{"formula": "Pb2HfO4", "sg": "I4/mmm", "xc": "vdW-DF3-opt2", "calculated Eg^dir [eV]": 1.903}
{"formula": "CH6F6N3As", "sg": "R-3m", "case": "at 4.5 GPa", "xc": "r2SCAN+rVV10", "calculated Eg^dir [eV]": 3.805}
{"formula": "Si2CN4", "sg": "Aea2, orthorhombic", "xc": "OFR2", "calculated Eg^dir [eV]": 4.530}
{"formula": "W2MoSe6", "sg": "P-6m2, hexagonal", "case": "at 2 GPa", "xc": "r2SCAN+D3(BJ)", "calculated Eg^dir [eV]": 1.409}